Li on Zn's site in Zn4V2O9 (P21) (site 2a at 0.26 0.38 0.74) was studied in r²SCAN with HSE06 band edges, where its full width at half maximum of the emission band at 300 K for electron capture at charge 0 equals 0.59 eV.